Calculated properties

SiH₃SiH₂ adsorbed on Ni-terminated δ-Ni₂Si(100) (axes b < a < c) precovered with 2.9 CH₂CHCH₂ per nm², 1.05 nm² cell
functional: r²SCAN+rVV10//rev-vdW-DF2
remark: the same calculation in rev-vdW-DF2 missed its lab check on clean surfaces; the layer rearranges into a higher form than its reference, and a lower one may exist; an adsorbate has partly split
formation energy (against SiH4(g) and H2(g)): -1.96 eV

indium on the aluminum site near the interface of a-Al₂O₃ on a-InGa₃Zn₂O₈, 1.4 Å into the amorphous Al2O3 from interface 1, at a site bonded to 4 O, Fermi level at the VBM of amorphous InGa3Zn2O8, against tetragonal In and fcc Al
functional: r²SCAN
remark: one site in one model; not checked against measurements
formation energy (charge 0): 3.61 eV

Rh(cyclo[CH₂CH₂CHCHCH₂CHCHCH])(EtCp) adsorbed on Rh(100)
functional: rev-vdW-DF2
remark: this method missed its lab check; a bond is so stretched that an adsorbate may be little more than its pieces
formation energy (against Rh(s), CH4(g) and H2(g)): 11.57 eV

interstitial O near the interface of amorphous Al2O3 on amorphous In3GaZn2O8, 2.4 Å into the amorphous In3GaZn2O8 from interface 1, bonded to 2 Ga + 1 O at charge +2, bonded to 2 Ga + 1 Zn at charge -2, Fermi level at the VBM of amorphous In3GaZn2O8, against O2 molecules
functional: HSE06
remark: one site in one model; not converged with the cell's size; its depth differs with its charge; not checked against measurements
formation energy (charge -2): 4.43 eV